Simulation summary

Compound, Case, Method, Remark, Result
Pm-3m LaPb3(100) on Fd-3m HfW2(100), -, r2SCAN+rVV10, -, work of separation 2.75 J/m²; shortest distance across 2.79 Å; contact potential -0.74 eV
Zr on top of ZnO(101̄0), -, r²SCAN, -, interface energy -6.66 J/m²
interfacial B_Ge or B_Si defect in the Si₀.₇₅Ge₀.₂₅/Si(110) heterostructure, areal density 1.19 × 10¹⁴ cm⁻², r²SCAN, the alloy is an ordered stand-in, "energy relative to the main interface site (in place of Si, in the interior of Si) 0.12 eV; energy relative to the main interface site (in place of Si, in the fifth atomic layer of Si) 0.11 eV; energy relative to the main interface site (in place of Si, in the third atomic layer of Si) 0.09 eV; energy relative to the main interface site (in place of Si, in the first atomic layer of Si) 0.03 eV; energy relative to the main interface site (in place of Si, in the first atomic layer of Si0.75Ge0.25) 0.00 eV; energy relative to the main interface site (in place of Si, in the second atomic layer of Si0.75Ge0.25) 0.01 eV"
CuTe on top of AlGaN₂(101̄0), -, r²SCAN, -, interface energy 1.81 J/m²
monolayer MoSi2N4 on Re(0001), -, r2SCAN+rVV10, -, unrelaxed work of separation 0.500 J/m²; spacing 3.172 Å; work function of the contact 5.047 eV; change of vacuum level on adding the sheet -1.240 eV
amorphous Hf0.7Tm0.3O1.85 on InGaAs2, -, dielectric-dependent PBE0, a learned potential made the glass; this method failed its lab check; 4f levels left out, calculated insulator gap 6.093 eV
Be₅Au on top of ZnO(0001̄), -, r²SCAN, -, interface energy -3.48 J/m²
ScZn on top of GaP(100), -, r²SCAN, -, interface energy -1.19 J/m²
"ZnSTe (Te fraction 0.625)–Zn₀.₁₈₇₅Mg₀.₈₁₂₅S₀.₅₆₂₅Te₀.₄₃₇₅ heterointerface, pseudomorphic on InP(110)", -, HSE06 with spin–orbit coupling, -, electron barrier from the first layer into the second 0.275 eV; hole barrier from the first layer into the second 0.593 eV; calculated first layer's gap 1.790 eV; calculated second layer's gap 2.658 eV
YH2 on β-Ga2O3(100), -, r²SCAN, -, interface energy -5.23 J/m²
AlGaN₂(100) [wurtzite (11-20)] grown on BeTe(110), -, r2SCAN+rVV10, -, work of separation 1.03 J/m²; shortest distance across 1.60 Å; interface dipole -0.40 eV
Li(110) on ScN(001) (rock salt structure), -, r2SCAN+rVV10, this method failed its lab check, work of separation 1.23 J/m²; work of adhesion (at most twice the metal's surface energy) 1.10 J/m²; contact angle 0 degrees
Hf₃Rh₅ on top of InAlAs₂(001), -, r²SCAN, -, interface energy 0.79 J/m²
Ta(100) grown on MgO(100), -, r2SCAN+rVV10, -, shortest distance across 2.44 Å; interface dipole 2.42 eV
Hf₃Ge(100) grown on tetragonal HfO₂(100), -, r2SCAN+rVV10, -, shortest distance across 2.18 Å; interface dipole 1.47 eV
YPtSb(110) grown on cubic CdS(110), -, r2SCAN+rVV10, -, work of separation 1.13 J/m²; shortest distance across 2.57 Å; interface dipole -0.90 eV